First-principles data

* gas-phase reaction RhF5 → RhF4 + F: a collision-limit estimate on CCSD(T)//PBE0-D3(BJ) with Lindemann falloff (remark: not checked against measurements; a large T1 diagnostic) log10 of the upper limit to the rate constant in s⁻¹ at 300 °C in 100 Pa of N₂ 2.0
* free pair of neutral fluorine and vanadium atoms, zero of energy at infinitely separated atoms, lowest electronic state obtained: scalar-relativistic LDA (remark: not checked against measurements) interaction energy ΔE_int at 0.4 Å 891.2 eV, interaction energy ΔE_int at 0.45 Å 644.0 eV, interaction energy ΔE_int at 0.5 Å 461.9 eV, interaction energy ΔE_int at 0.6 Å 240.4 eV, interaction energy ΔE_int at 0.7 Å 130.8 eV, interaction energy ΔE_int at 0.8 Å 74.62 eV
* nonpolar layered hexagonal Al₀.₆₇Sc₀.₃₃N with its layers held flat and magnesium substituting for 2.08% of the cations and oxygen for 2.08% of the anions, fully relaxed, single Al₃₁Sc₁₆MgN₄₇O SQS: PBEsol (remark: not checked against measurements) unit-cell edge length a 3.438 Å, unit-cell parameter c 4.273 Å
* non-crystalline SiO₂ carrying 4.1 OH per nm² of surface, Si atom (in C6H15O3Si; bonded to 3 O, and to O of the surface) of the adsorbed product of the step O-H* + Si(OEt)4 → O-Si(OEt)3* + EtOH, 0.69 nm⁻² coverage: r²SCAN on r²SCAN+rVV10 geometries (remark: one small patch, and a learned potential made the glass; the surface is metastable, as it has a lower form; the product may have lower forms) Bader atomic charge q(Si) in the electronic ground state 3.21 e, Bader atomic charge q(Si) in the core-hole final state, hole charge counted 3.44 e, extra electrons in the adsorbate's Bader volumes with the core hole relative to the ground state (overestimate of charge transfer) 0.20
* low-density a-InGaZnO₄ model with ρ = 5.24 g·cm⁻³, O atom (neighbours In at 2.05 Å (which has 5 O), Zn at 2.06 Å (4 O), Zn at 2.06 Å (4 O), Zn at 2.09 Å (4 O)), no defects, quench #4, broadening = 1 eV, energy calibrated to expt. ZnO peak: LAK with a full core hole on r²SCAN geometries (remark: such values missed their lab check; a learned potential made the glass) O K-edge absorption threshold (taken at a cross-section of 0.25 Mb) 531.05 eV, O K-edge XAS centroid (528–548 eV) 538.11 eV, O K-edge NEXAFS peak position (1st of 4) 534.2 eV, O K-edge absorption peak energy (2nd of 4 peaks) 535.6 eV, O K-edge XANES peak position (peak 3 of 4) 541.7 eV, position of the 4th of 4 absorption peaks at the O K edge 547.1 eV
* bare molybdenum(110) versus amorphous SiO₂, OH coverage 4.1 nm⁻², initial uptake of bis(cyclopentadienyl)dihydridomolybdenum after the inhibitor acetylacetone (enol) (100 Pa; a layer with a one-molecule gap in each cell wherever it stays), precursor pressure of 10 Pa: transition-state theory on rev-vdW-DF2//r²SCAN+rVV10 (no better than guessing on published processes) (remark: this method missed its lab check on sticking probabilities; first steps on ideal surfaces, not a film's selectivity; one patch of a glass that a learned potential made; the slab has a lower form; this approach missed its lab check on selectivity; uptake on Mo(110) may be too high; uptake on SiO2 may be too high) orders of magnitude by which uptake on Mo(110) is faster than on SiO₂ at 350 °C -8.2
* anion-substituted rock-salt Ga₀.₇₅Sc₀.₂₅N with O on 12.5% of the anion sublattice and compensating vacancies on 4.17% of the cation sublattice, fully relaxed, single Ga₃₄Sc₁₂N₄₂O₆ SQS: r²SCAN+rVV10 (remark: this method missed its lab check) energy relative to the wurtzite-type (B4) structure 382.3 meV per formula unit
* non-crystalline HfO₂ with 6.7 surface OH groups per square nanometer, reaction Si(nPr)(OMe)3 → Si(nPr)(OMe)2* + OMe* (with further changes of bonds; Si(nPr)(OMe)3 = trimethoxy(propyl)silane), 1.19 nm² periodic slab model: r²SCAN+rVV10 (remark: one patch of a glass that a learned potential made) d_TS(Si–O) of the bond formed in the reaction 1.81 Å, d_TS(O–Hf) of the bond formed in the reaction 2.10 Å, Si–O separation at the saddle point for the bond that breaks 2.52 Å, minimum possible magnitude of the transition state's imaginary frequency 43 1/cm
* amorphous In-Ga-Zn oxide (In:Ga:Zn = 1:1:2), O atom (bonded to 1 Ga and 2 Zn; to 1 In, 1 Ga and 2 Zn without the defect; 3.04 Å from the defect) at an O vacancy holding two H (charge +2; as one H on metal and a hydroxyl; the missing O was bonded to 3 In and 1 Zn; nearest metals Zn at 1.9 Å, In at 2.0 Å, In at 2.3 Å, In at 2.9 Å and Zn at 3.7 Å): r2SCAN (remark: not checked against measurements; a learned potential made the glass; without the cell's charged background, about 0.2 eV higher per unit of positive charge; with the core hole its sign may differ) initial-state ΔBE(O 1s) vs. the O mean in the defect-free film 0.35 eV, initial-state oxygen 1s core-electron binding energy minus that of the same atom without the defect 0.09 eV
* an O vacancy holding one H in amorphous In-Zn oxide (In:Zn = 1:5), charge -1, with H bonded to Zn at 1.67 Å, Zn at 1.70 Å, and 2.59 Å from the nearest O: r2SCAN (remark: a learned potential made the glass; this method's wavenumbers just missed their lab check) highest harmonic vibrational frequency of H 1680 1/cm, Bader charge of H -0.46 e
* bond-breaking step that turns adsorbed CH₂OH into adsorbed HCHO plus hydrogen adatom on Al/Rh-terminated RhAl(110): harmonic transition-state theory on r²SCAN+rVV10//rev-vdW-DF2 (remark: the same calculation in rev-vdW-DF2 missed its lab check on barriers) log10(k_1/s⁻¹), forward step, T = 200 °C 8.8, log10(k_1/s⁻¹), forward step, T = 300 °C 9.5, log10(k_1/s⁻¹), forward step, T = 400 °C 10.0, log₁₀(k_−1/s⁻¹), reverse step, per site with θ = 1 for each reacting adsorbate, T = 300 °C 4.9
* single W dopant replacing a host atom 4.6 Å under the Ru(101̄0) surface: rev-vdW-DF2 Δz of W from the topmost clean-surface atoms (positive outward) -4.58 Å, W off-centering distance 0.01 Å, W–Ru nearest-neighbour distance 2.66 Å, Bader charge on W 0.81 e, largest host-lattice atomic displacement u_max 0.04 Å